At the r2SCAN level, trinickel diarsenide (Ni3As2) [Ibam] shows a ΔHf of -0.27 eV atom⁻¹.
At the r2SCAN level, Al1 Cu1 O1 Te1 [P4/nmm] shows a ΔHf of -1.08 eV atom⁻¹.